Computed values

Task: estimate the DFT-PBEsol result for fluorite-type barium chloride.
Answer: K_0 34 GPa
Measurements on BaCl2 (Pnma) find a bulk modulus of 47.2 GPa.

Q: What does r2SCAN+D3(BJ) give for WMo2VS8 (space group Imm2, orthorhombic) ([001], [010] shear strain component = +1.5%)?
A: The DOS within ~0.4 eV of E_F is 0.216 states/eV per atom, the elastic strain energy is 0.186 meV atom⁻¹ and the shear stress τ is 0.225 GPa.

Q: What does DFT-PBEsol give for CaZnO2 (space group I41/amd, tetragonal)?
A: The average volume per atom is 12 Å3/atom.

Task: estimate the PET-MAD-S 1.6 (machine-learned potential) result for InBPSb (space group Pmm2, orthorhombic) (remark: without LO-TO splitting).
Answer: top zone-centre optical mode 747 cm⁻¹

Task: estimate the PBE+D3(BJ) result for a sheet of arsenic selenide.
Answer: VBM depth below vacuum 5.1 eV

Task: estimate the DFT-PBE result for TaNbW2S8 (space group Cmmm, orthorhombic) ([001], [100] shear strain component = +4.5%).
Answer: DOS within ~0.4 eV of E_F 0.433 states/eV per atom

Task: estimate the DFT (r2SCAN) result for RbYCr2O6 (space group P4/mmm).
Answer: N(E_F) 0.200 states/eV per atom, spin polarisation in the vicinity of the Fermi level 100 % and maximum atom-resolved spin moment 1.721 μB

Q: What does MACE-MPA-0 (machine-learned potential) give for Pd4PtGe (space group P-6m2, hexagonal)?
A: The average volume per atom is 16 Å3/atom.